Simulation summary

[r2SCAN+rVV10] Ag₂GeO₃(001) (P2₁2₁2₁)/CsCl(110) (Pm3̄m): separation work = 0.75 J/m², minimum interfacial distance = 2.48 Å, interfacial dipole energy = 2.08 eV
[r2SCAN+rVV10] Au(001) on Pd2Si(10−11) (Fe2P structure): ideal work of separation (W_sep) = 2.37 J/m², adhesion work (no more than twice the surface energy of the metal) = 2.37 J/m², contact angle (CA) = 46 degrees, separation between the metal and substrate slabs = 1.68 Å
[r2SCAN+rVV10] Mo₃Al₂C(110) (P4₁32)/LaCd(110) (Pm3̄m): separation work = 2.74 J/m², minimum interfacial distance = 2.77 Å, Φ(Mo₃Al₂C) − Φ(LaCd) = 1.17 eV
[r2SCAN+rVV10] Sr₃Sn₂O₇(100) (Cmcm)/BaTe₃(001) (P4̄2₁m): separation work = 0.38 J/m², minimum interfacial distance = 2.21 Å, interfacial dipole energy = -1.76 eV
[r2SCAN+rVV10] Nb(110) (Im3̄m)/CuAu₃(110) (Pm3̄m): separation work = 3.84 J/m², minimum interfacial distance = 2.75 Å, Φ(Nb) − Φ(CuAu₃) = -0.35 eV
[r2SCAN+rVV10] rhombohedral MoB2-type MoB₂(011̄2) covered by Au(001): ideal work of separation (W_sep) = 2.98 J/m², adhesion work (no more than twice the surface energy of the metal) = 2.79 J/m², contact angle (CA) = 0 degrees, separation between the metal and substrate slabs = 1.82 Å
[r2SCAN+rVV10] P63/mmc Nb2AlC(0001) on R3m BaTiO3(11-20) (remark: this method failed a lab check: work of separation): separation work = 2.12 J/m²
[r2SCAN+rVV10] Cu₃Ge(001) (Pmmn)/TiN(100) (Fm3̄m): separation work = 1.58 J/m², minimum interfacial distance = 2.03 Å, Φ(Cu₃Ge) − Φ(TiN) = 1.68 eV
[r2SCAN+rVV10] Sb₂Se₃(100) (Pnma)/Na₂S₅(110) (Pnma): separation work = 0.20 J/m², minimum interfacial distance = 2.84 Å, interfacial dipole energy = 0.38 eV
[r2SCAN+rVV10] GeO₂(101̄1) (P3₁21)/ZnTe(110) (F4̄3m): separation work = 0.43 J/m², minimum interfacial distance = 1.86 Å, interfacial dipole energy = 1.40 eV
[r2SCAN+rVV10] Sr(111) on WB(112) (α-MoB structure): ideal work of separation (W_sep) = 2.14 J/m², adhesion work (no more than twice the surface energy of the metal) = 0.86 J/m², contact angle (CA) = 0 degrees, separation between the metal and substrate slabs = 2.35 Å
[r2SCAN+rVV10] ZrO₂(001) (P4₂/nmc)/LaCuOS(001) (P4/nmm): separation work = 0.81 J/m², minimum interfacial distance = 1.96 Å, interfacial dipole energy = -0.45 eV
[r2SCAN+rVV10] I4/mcm Mo5Si3(101) on Cm ScAl3N4(010) [wurtzite (11-20)] (remark: this method failed a lab check: work of separation): separation work = 2.47 J/m²
[r2SCAN+rVV10] Os(0001) on Si-ended RuSi(111) (caesium chloride structure): ideal work of separation (W_sep) = 4.20 J/m², adhesion work (no more than twice the surface energy of the metal) = 4.20 J/m², contact angle (CA) = 81 degrees, separation between the metal and substrate slabs = 1.88 Å
[r2SCAN+rVV10] Ni(100) (Fm3̄m)/BaWO₄(001) (I4₁/a) (remark: this method failed a lab check: work of separation): separation work = 1.05 J/m²
[r2SCAN+rVV10] TaSi₂(0001) (P6₄22)/MgPSe₃(0001) (R3̄) (remark: this method failed a lab check: work of separation): separation work = 0.84 J/m²